compound	space group	case	functional	volume per atom [Å³ per atom]
Ti4Fe	I4/m	at 3 GPa	PET-OMat-S (machine-learned potential)	15.1